Calculated properties

We ran GGA-PBEsol on monoclinic ZrNiZn3 (space group No. 11) and found that its theoretical band gap is 0.0 eV.
When Ni_Fe in tetragonal Nb2FeB2 (space group No. 127) (substitution level 1/6) is calculated with HSE (remark: doubtful), the substitution energy is 0.1 eV.
When Sb_Ge (site 2 of 2) in tetragonal La8PtGe5 (space group No. 82) (substitution level 1/10) is calculated with HSE (remark: doubtful: it includes the strain energy of another functional's geometry), the substitution energy is -0.9 eV.
When neutral V_Ag (next to 4 Ag and 8 Au) in monoclinic Au7Ag5 (space group No. 12) (simulation box of 36 atoms) is calculated with rev-vdW-DF2, the density of states within about 0.4 eV of the Fermi level is 0.274 states/eV per atom.
We ran GGA-PBEsol on hexagonal Mg2RuSn (space group No. 194) and found that its volume is 19 Å³/atom.
When a (001) slab of monoclinic RhAs2 (space group No. 14) (11.2 Å thick) is calculated with MS2 (remark: doubtful: it includes the strain energy of another functional's geometry), the surface energy is 1.3 J/m2.
We ran r²SCAN on tetragonal Pt4AgZn5 (space group No. 123) and found that its formation energy is -0.5 eV/atom.
We ran r²SCAN on Bi_Pt (site 3 of 3) in trigonal VPt3Se5Te3 (space group No. 156) (substitution level 1/9) and found that its density of states within about 0.4 eV of the Fermi level is 0.392 states/eV per atom, its spin polarisation near the Fermi level is 40.79 %, its net spin moment of the cell is 4.941 μB and its largest spin moment on one atom is 1.922 μB.